First-principles data

When rhombohedral LaPt4Ga2Al (R-3m) is calculated with r2SCAN meta-GGA, the orbital-resolved DOS at E_F for La 5d (eV⁻¹ per La atom) is 0.34, the orbital-resolved DOS at E_F for La 4f (eV⁻¹ per La atom) is 0.055, the orbital-resolved DOS at E_F for Pt 5d (eV⁻¹ per Pt atom) is 0.13, the orbital-resolved DOS at E_F for Ga 4s (eV⁻¹ per Ga atom) is 0.035, the orbital-resolved DOS at E_F for Ga 4p (eV⁻¹ per Ga atom) is 0.25 and the orbital-resolved DOS at E_F for Al 3p (eV⁻¹ per Al atom) is 0.17.
We ran r2SCAN meta-GGA on monoclinic ScTiTa2C4 (P2/m) and found that its orbital-resolved DOS at E_F for Sc 3d (eV⁻¹ per Sc atom) is 0.14, its orbital-resolved DOS at E_F for Ti 3d (eV⁻¹ per Ti atom) is 0.36, its orbital-resolved DOS at E_F for Ta 5d (eV⁻¹ per Ta atom) is 0.26 and its orbital-resolved DOS at E_F for C 2p (eV⁻¹ per C atom) is 0.14.